DFT results

- amorphous InGaZnO4, Ga atom (bonded to 4 O; 3.98 Å from the defect) at an O vacancy holding one H (charge -1; as H on metal; the missing O was bonded to 2 In and 1 Ga; nearest metals Ga at 2.1 Å, Ga at 2.3 Å, In at 2.6 Å, In at 2.8 Å and In at 3.5 Å): HSE06 on r2SCAN geometries (remark: such values missed their lab check; a learned potential made the glass; it may ionize in a larger cell; metals trap two of the electrons, and in HSE06 such forms are almost never as stable as charge +1) ⁷¹Ga C_Q -12.1 MHz
- non-crystalline Ga₂O₃, Ga atom (bonded to 4 O; to 5 O without the defect; 2.35 Å from the defect) at an O vacancy holding two H (charge +2; as one H on metal and a hydroxyl; the missing O was bonded to 4 Ga; nearest metals Ga at 1.8 Å, Ga at 2.1 Å, Ga at 2.2 Å, Ga at 2.4 Å and Ga at 3.3 Å): LAK on r2SCAN geometries (remark: such values missed their lab check; a learned potential made the glass) ⁷¹Ga C_Q -23.4 MHz